DFT results

cubic spinel Cr₂CdO₄, Al incorporated on the Cd sublattice (AlCd), 1 out of 4 by DFT-PBEsol (remark: doubtful: the moment doesn't fit the electron count, so bands are partly filled on this k-mesh) => theoretical largest energy gap near the Fermi level 0.639 eV, theoretical energy gap between occupied and unoccupied states 0.000 eV